Calculated properties

| formula | case | functional | remark | segregation energy relative to a substitutional site in bulk Ru (negative = favorable segregation) [eV] |
|---|---|---|---|---|
| Mo atom at the [1-100]-axis symmetric tilt grain boundary on the (11-23) plane of hcp Ru | replacing Ru at the most open boundary site, coverage of one solute atom per 0.83 nm² | DFT-r2SCAN | this method missed its lab check | -0.34 |